First-principles data

Q: What does HSE06 give for a neutral vacancy on the zinc sublattice (VZn) in Mg4LaZn [Pmma] (24 atoms per supercell)?
A: The average DOS within approximately ±0.4 eV of the Fermi level is 0.498 states/eV per atom.

Q: What does LDA (VWN) give for CrMoPt6 [P-6m2]?
A: The net spin moment is 0.34 μ_B/atom.

Task: estimate the HISS result for the (010) facet of Ba3CaMg [Cmcm] (film 12.1 angstroms in thickness).
Answer: average DOS within approximately ±0.2 eV of the Fermi level 1.186 states/eV per atom

Q: What does optB88-vdW give for the (010) surface of BaO3 [Aea2] (14.3 Å film)?
A: The ionization energy is 4.74 eV.

Q: What does HSE06 give for the (10-10) facet of MgCu3Ga2 [P6_3/mmc] (film 10.8 angstroms in thickness)?
A: The work function is 4.57 eV.

Task: estimate the PBEsol result for substitutional lutetium on the scandium site (LuSc) in La3Sc2Ge3 [P6_3/mcm] (site fraction 1/8).
Answer: substitution energy 0.04 eV

Q: What does PBEsol give for Mo5Ir4Rh [P4/mmm] (remark: without LO-TO splitting)?
A: The highest Γ-point phonon frequency is 251 cm⁻¹.

Q: What does SevenNet-0 (machine-learned potential) give for NiGe4 [P4/nbm]?
A: The ΔEf is -0.04 eV per atom.

Q: What does PBEsol give for the (10-11) facet of TiCo6Sn6 [P6/mmm] (film 12.0 angstroms in thickness)?
A: The work function is 4.57 eV.

Task: estimate the HSE06 result for a (100)-oriented film of Ta5Ga3 (≈10-Å-thick layer).
Answer: work function 4.43 eV

Task: estimate the r²SCAN+rVV10 result for substitutional chromium on the nickel site (CrNi) in rhombohedral LaNiO3 (site fraction 1/8).
Answer: average DOS within approximately ±0.4 eV of the Fermi level 0.170 states/eV per atom, spin polarization near the Fermi level 93.35 %, net spin magnetic moment per cell 10 μ_B and maximum site-projected spin moment 2.007 μ_B

Q: What does PBEsol+DMFT give for substitutional strontium on the yttrium site (SrY) in cubic Laves phase YCo2 (6.25% Sr substitution)?
A: The maximum dynamically screened moment of a d shell in the paramagnetic state is 0.371 μ_B and the largest instantaneous d-electron local moment is 1.491 μ_B.

Task: estimate the SG4 result for Ba6NiCu [P-31c].
Answer: average DOS within approximately ±0.4 eV of the Fermi level 0.974 states/eV per atom

Q: What does HSE06 give for a (100)-oriented film of ScMnSi (slab thickness of about 8 Å, indexed in the ordered cell, Mn atoms nearest the surface replaced with Cr)?
A: The calculated band-gap energy is 0.00 eV.

Q: What does PBEsol+DMFT give for a freestanding sheet of molybdenum(IV) telluride (MoTe2) [P-6m2] (1-layer)?
A: The calculated band-gap energy is 0.97 eV.
As measured, MoTe2 (phase not stated) has an optical gap of 1.1 eV (monolayer, approximate optical transition energy).

Task: estimate the PBEsol result for Hg2Zn3Cd5S4Se6 [Cm].
Answer: ΔEf -0.52 eV per atom